Calculated properties

Mn incorporated on the Mo sublattice in TaMoFe$_{4}$ (F-43m) (1 of 4 replaced) was studied in mBEEF, where its density of states within about 0.4 eV of the Fermi level equals 0.831 states/eV per atom, its spin polarisation near the Fermi level equals 6.49 %, its net spin moment of the cell equals 40.5 μB and its largest spin moment on one atom equals 3.753 μB.

Within DFT-PBEsol, vanadium incorporated on the Zr sublattice in scheelite ZrGeO$_{4}$ (1 of 8 replaced) is found to have a net spin moment of the cell of 1 μB and a largest spin moment on one atom of 0.908 μB.

Within SevenNet-l3i5 (machine-learned potential), Ti$_{2}$MoNi (110) (P4/mmm) (8.7 Å slab) is found to have a surface energy of 1.74 J/m2.

LaPd$_{2}$Ga (10-10) (R-3m) (7.6 Å slab) was studied in r²SCAN+SOC (remark: doubtful: it includes the strain energy of another functional's geometry), where its surface energy equals 1.26 J/m2.

A 2D form of In$_{2}$Ga$_{4}$Te$_{3}$S$_{3}$ (Cm) (2 monolayers) was studied in rVV10, where its hole mass (harmonic mean over directions) equals 0.282 m_e.

Within PET-MAD-S 1.6 (machine-learned potential), ordered Mg$_{0.2}$Hg$_{0.8}$S$_{0.2}$Te$_{0.2}$Se$_{0.6}$ (Pm) is found to have a formation energy of -0.44 eV/atom.

Co incorporated on the Ir sublattice in CrFe$_{4}$Ir (F-43m) (1 of 4 replaced) was studied in DFT-r2SCAN, where its lattice constant a equals 6.751 Å, its mean distance from the doped site to its 16 nearest neighbours equals 2.823 Å and its change in volume per atom equals -0.840 %.

Within rev-vdW-DF2, a neutral La vacancy in LaHBr2 (P63/mmc) (32-atom cell) (remark: doubtful) is found to have a computed widest gap near the Fermi level of 1.664 eV.

ZrTe2 (R-3m) was studied in r²SCAN+D3(BJ), where its lattice constant a equals 3.984 Å, its lattice constant c equals 20.91 Å, its density equals 6.003 g/cm³, its mean distance to the nearest neighbour equals 2.903 Å and its mean spacing of the layers equals 6.971 Å. In experiments on ZrTe2 (P-3m1), the density is 6.38 g/cm³.

A neutral Cd vacancy (site 2 of 5) in Cd$_{5}$Hg$_{2}$Se$_{7}$ (P1) (relative to the pure elements, supercell of 28 atoms) was studied in DFT-HSE06 (remark: doubtful: it includes the strain energy of another functional's geometry), where its formation energy equals 4.25 eV.

Within r²SCAN+D3(BJ), a sheet of VCl3 (P-31m) (1 layer) is found to have an electron affinity of 6.08 eV.

Nb$_{3}$WMo$_{6}$ (100) (P2$_{1}$/m) (15.0 Å slab) was studied in DFT-PBEsol, where its surface energy equals 3.34 J/m2.